{"compound": "Pb3Mn5V2O16", "space_group": "P-3m1", "method": "r2SCAN+U", "E_form [eV/atom]": -2.0}
{"compound": "BeIn2O4", "space_group": "Pnma", "method": "HSE06 hybrid DFT", "theoretical minimum direct band gap [eV]": 3.38}
{"compound": "gillespite-type CrCaSi4O10", "method": "Boltzmann equation in r2SCAN+U", "wave-like tunneling fraction of the lattice thermal conductivity at 300 K from the Boltzmann transport equation with r2SCAN+U [%]": 41.69, "mean relative phonon linewidth at 300 K (r2SCAN+U) [%]": 5.0}
{"compound": "Hf5Si3N", "space_group": "P63/mcm, hexagonal", "system": "(10-10) surface", "method": "r2SCAN meta-GGA", "E_surf [J/m^2]": 2.2}
{"compound": "MgCdTeSe", "space_group": "R3m", "method": "HSE06 hybrid DFT", "theoretical minimum direct band gap [eV]": 1.80}
{"compound": "Ag7Pt", "space_group": "Fm-3m, cubic", "method": "r2SCAN, with independent particles", "thin-film extinction coefficient (k) at λ = 365 nm": 2.04, "index of refraction of the film at 365 nm": 1.32}
{"compound": "delafossite CuGaO2", "space_group": "R-3m", "method": "ensemble Monte Carlo (on r2SCAN's valleys corrected by HSE06)", "remark": "with imaginary phonons left out", "relative decrease in electron velocity between the peak-velocity field and twice that field [%]": 48, "maximum of the electron velocity–field curve [10⁷ cm/s]": 1.82, "electric field to reach 90% of the maximum electron drift velocity [kV/cm]": 170, "electron mobility parallel to the electric field (Monte Carlo) [cm² V⁻¹ s⁻¹]": 340, "field strength at which the electron drift velocity vd peaks [kV/cm]": 220, "ensemble-averaged electron energy at a field strength of 300 kV/cm [eV]": 0.934}
{"compound": "Pt3Ca2O8", "space_group": "R-3m, rhombohedral", "system": "temperature: 300, mass of: Pt, mass: 72.6", "method": "Boltzmann equation in r2SCAN, with Pt's mass set to 72.6", "κl,avg (300 K, BTE, r2SCAN, mass of one element modified) [W/(m·K)]": 29.09, "largest eigenvalue of κ_lat (r2SCAN, phonon BTE, T = 300 K, one element's mass altered) [W/(m·K)]": 34.21, "minimum over directions of the lattice thermal conductivity κl at 300 K from r2SCAN Boltzmann transport with mass substitution on one element [W/(m·K)]": 18.84, "ratio of maximum to minimum directional lattice thermal conductivity at 300 K from the Boltzmann transport equation with r2SCAN and an altered atomic mass for one element": 1.82, "direction-averaged κL at 300 K without isotope scattering (r2SCAN phonon BTE, modified atomic mass for one element) [W/(m·K)]": 29.39, "mean phonon Γ/ω at 300 K (r2SCAN BTE, atomic mass of one species altered) [%]": 0.63}
{"compound": "BeHg3S4", "space_group": "I-42m, tetragonal", "method": "r2SCAN+rVV10", "mass per unit volume [g/cc]": 6.94, "energy relative to competing phases [meV/atom]": 53, "crystal binding energy relative to isolated atoms [eV/atom]": 2.72}
{"compound": "Sr2Pd4As3", "space_group": "I-4m2", "method": "r2SCAN meta-GGA", "theoretical E_gap [eV]": 0.0}
{"compound": "CrTi2B2", "space_group": "P4/mbm, tetragonal", "method": "r2SCAN meta-GGA", "average volume per atom [Å3/atom]": 11}
{"compound": "ZrOTe", "space_group": "P4/nmm, tetragonal", "method": "r2SCAN meta-GGA", "ε_elec from r2SCAN": 9.94}
{"compound": "Ni7Li3P4", "space_group": "C2/m, monoclinic", "method": "r2SCAN meta-GGA", "plasma energy ħω_p (r2SCAN) [eV]": 2.72, "electrical resistivity of a square nanowire 8 nm wide at 300 K (r2SCAN) [μΩ-cm]": 47.1, "phonon contribution to the resistivity at 77 K (Ziman formula, r2SCAN meta-GGA) [μΩ-cm]": 4.95, "r2SCAN Drude scattering time τ at 300 K [fs]": 16.1, "temperature coefficient of the phonon-limited resistivity at 300 K in r2SCAN [% per K]": 0.389, "resistivity anisotropy ρ_max/ρ_min": 2.05}
{"compound": "B20 CoSi", "space_group": "P213", "system": "(100) surface, no spin", "method": "r2SCAN+rVV10", "E_vac − EF [eV]": 4.6, "measured": "CoSi (P213): work function 4.87 eV (polycrystal)"}
{"compound": "AgCu4Tm", "space_group": "F-43m, cubic", "system": "(111) surface", "method": "r2SCAN meta-GGA", "E_surf [J/m^2]": 1.6}
{"compound": "Ga4GeSb2Se", "space_group": "I-42m, tetragonal", "method": "Boltzmann equation in r2SCAN+rVV10", "off-diagonal share of the lattice thermal conductivity at 300 K from r2SCAN Boltzmann transport [%]": 1.15, "κL anisotropy (max/min) at 300 K from the r²SCAN phonon BTE": 1.09, "smallest eigenvalue of the κL tensor at 300 K (r2SCAN-BTE) [W/(m·K)]": 9.32, "average phonon linewidth-to-frequency ratio at 300 K from the Boltzmann transport equation with r2SCAN [%]": 0.86, "κl,avg (300 K, phonon BTE, r2SCAN) [W/(m·K)]": 9.91}
{"compound": "GaSc2P", "space_group": "Cmcm, orthorhombic", "system": "(101) surface", "method": "r2SCAN meta-GGA", "E_surf [J/m^2]": 1.0}
{"compound": "CdBa2Se3", "space_group": "Pnma, orthorhombic", "method": "r2SCAN+rVV10", "κ_lat along the a axis at 300 K from the phonon Boltzmann equation in r2SCAN [W/(m·K)]": 1.23, "κ_lat,b (300 K, BTE, r2SCAN) [W/(m·K)]": 1.94, "κph ∥ c (300 K, BTE, r2SCAN) [W/(m·K)]": 1.08, "Λ at κ_cum/κL = 0.5 (r2SCAN phonon BTE, 300 K) [nm]": 21.0, "mean κ_lat at 300 K with no phonon–isotope scattering (r2SCAN phonon BTE) [W/(m·K)]": 1.43, "four-phonon scattering fraction for heat-carrying modes at 300 K from the Boltzmann transport equation with r2SCAN [%]": 7.5}
{"compound": "Mo4SrBa3O16", "space_group": "P1, triclinic", "method": "Boltzmann equation in r2SCAN+U", "wave-like tunneling fraction of the lattice thermal conductivity at 300 K from the Boltzmann transport equation with r2SCAN+U [%]": 18.00, "lattice thermal conductivity anisotropy κ_max/κ_min at 300 K (r2SCAN+U, BTE)": 1.23, "lowest directional κL at 300 K (r2SCAN+U, phonon BTE) [W/(m·K)]": 1.76, "average frequency-normalised phonon broadening at 300 K from r2SCAN+U Boltzmann transport calculations [%]": 2.50, "Tr(κph)/3 at 300 K from the phonon Boltzmann equation at the r2SCAN+U level [W/(m·K)]": 1.96}
{"compound": "α-zinc molybdate", "method": "r2SCAN with independent particles and HSE06's gap, at long wavelengths", "static birefringence Δn (IPA)": 0.021, "index of refraction n(λ → ∞) at the independent-particle level": 1.94}
{"compound": "InBa3O", "space_group": "Pm-3m, cubic", "method": "r2SCAN meta-GGA", "average volume per atom [Å3/atom]": 33}
{"compound": "YFe2Ge2", "space_group": "I4/mmm", "method": "r2SCAN meta-GGA", "mass per unit volume [g/cc]": 6.89, "energy relative to competing phases [meV/atom]": -27, "crystal binding energy relative to isolated atoms [eV/atom]": 4.72, "N(EF) [per eV per atom]": 0.32}
{"compound": "Al3Co7", "space_group": "P4/mmm, tetragonal", "method": "r2SCAN meta-GGA", "theoretical E_gap [eV]": 0.0}
{"compound": "Ga4In3Sr11", "space_group": "Fm-3m, cubic", "method": "GGA-PBEsol", "average volume per atom [Å3/atom]": 35}